Simulation summary

Q: What does DFT (LDA) give for Pt_Ir in Ir4TaMg3 (P4/mmm, no. 123) (1 in every 16 substituted) (remark: doubtful: it includes the strain energy of another functional's geometry)?
A: The substitution energy E_sub is -0.57 eV.